First-principles data

crystal	space group	system	theory	remark	result	experiment
Cu2SrSb2	P4/nmm, No. 129	Cu_Sb^0 (5-fold site), 30-atom cell, from the pure elements	PBE	-	ΔE_f 1.6 eV	-
SnRb2Br2I4	Imm2, No. 44	-	SevenNet-0+D3(BJ) (machine-learned potential)	-	volume per atom 39 A^3/atom	-
Mg3CdF8	C2/m, No. 12	O_F (site 3 of 3), 6.25% O	RPBE+D3	-	total spin magnetic moment of the cell 1 μB; maximum atom-resolved spin moment 0.519 μB	-
V3Si4As2	C222, No. 21	-	PET-MAD-S 1.6 (machine-learned potential)	-	bulk modulus B 157 GPa	-
Ge2NBr	Pmn21, No. 31	-	rVV10	-	ΔE_f -0.2 eV atom⁻¹	-
MnS2	Pa-3, No. 205	-	PBE	-	cell parameter a 5.519 angstrom; D_calc 4.703 g/cc; mean distance to the closest neighbouring atom 2.282 angstrom; shortest interatomic distance 2.274 angstrom	MnS2 (hauerite, Pa-3): density = 3.444 g/cm³ (calculated from cell, X-ray)
Sr2ZrTiO6	P4/mmm	-	MACE-MPA-0 (machine-learned potential)	-	volume per atom 13 A^3/atom	-
Ti4C3	C2/m, No. 12	under +3% of biaxial strain in the (10-10) plane	r2SCAN	-	average DOS within approximately ±0.4 eV of the Fermi level 0.600 states/eV per atom	-
L12 NiFe3	-	-	PBE	-	average DOS within approximately ±0.4 eV of the Fermi level 1.220 states/eV per atom; spin polarisation near the Fermi level -40.23 %; maximum atom-resolved spin moment 2.528 μB	-
BiSnSbS4	-	v_Sb^0 in a sheet, 28-atom cell	r2SCAN	doubtful	workfunction 5.8 eV	-
B1 ZrN	-	Pb_Zr, 1 in 16	r2SCAN+SOC	-	average DOS within approximately ±0.4 eV of the Fermi level 0.306 states/eV per atom	-
monoclinic Ag2Te(001)	-	3.9 Å film	r2SCAN+D3(BJ)	-	ionization potential (IP) 4.1 eV	-
WTaS3Te	P3m1, No. 156	N_S (site 3 of 3), 8.33% N	PBE+D3(BJ)	-	cell parameter a 3.296 angstrom; lattice parameter c 12.37 angstrom; average distance from the dopant site to its 3 nearest neighbors 2.039 angstrom; lattice volume change on a per-atom basis -0.870 %	-
Al2Ga(001)	Immm, No. 71	8.7 Å film	PBE	-	theoretical band gap E_g 0.0 eV	-
PbSn2Mg3S3Se3	Cm, No. 8	-	PET-OMat-S (machine-learned potential)	-	bulk modulus B 52 GPa	-
InAlGa2O6	R3, No. 146	-	r2SCAN	-	theoretical band gap E_g 3.4 eV	-